Computed values

Pd8AlSi2 (C2/m) by r²SCAN => interband ε2 (3 eV) 11, interband ε2 (5 eV) 5.7
LaOTeS2 (P4/nmm) by r²SCAN => interband ε2 (0.5 eV) 17, interband ε2 (0.75 eV) 4.0, interband ε2 (1 eV) 1.4, interband ε2 (1.25 eV) 0.63, interband ε2 (1.5 eV) 0.61, interband ε2 (2 eV) 2.0
Pt3AlO8 (R-3m) by r2SCAN+rVV10 => interband ε2 (3 eV) 1.9, interband ε2 (5 eV) 6.1
In2Al (I4/mcm) by r²SCAN => interband ε2 (0.5 eV) 202, interband ε2 (0.75 eV) 110, interband ε2 (1 eV) 80, interband ε2 (1.25 eV) 53, interband ε2 (1.5 eV) 36, interband ε2 (2 eV) 18
Hf2In4Ga (P4/mbm) by r²SCAN => interband ε2 (3 eV) 18, interband ε2 (5 eV) 9.1
C15 GdFe2 (Fd-3m) by r²SCAN => interband ε2 (0.5 eV) 49, interband ε2 (0.75 eV) 44, interband ε2 (1 eV) 34, interband ε2 (1.25 eV) 35, interband ε2 (1.5 eV) 28, interband ε2 (2 eV) 25
YbAgAuSi2 (I-4m2) by r²SCAN => interband ε2 (3 eV) 12, interband ε2 (5 eV) 8.0
CaScPt (P4/nmm) by r²SCAN => interband ε2 (3 eV) 5.1, interband ε2 (5 eV) 9.8
ZrAu6Al (C2/m) by r²SCAN => interband ε2 (3 eV) 15, interband ε2 (5 eV) 7.0
Ti3S (I-4) by r²SCAN => interband ε2 (3 eV) 16, interband ε2 (5 eV) 8.1
Mg2Pd8Ag (C2/m) by r²SCAN => interband ε2 (3 eV) 10, interband ε2 (5 eV) 5.2
MgRu2Ge (Cmcm) by r²SCAN => interband ε2 (0.5 eV) 45, interband ε2 (0.75 eV) 46, interband ε2 (1 eV) 25, interband ε2 (1.25 eV) 22, interband ε2 (1.5 eV) 25, interband ε2 (2 eV) 19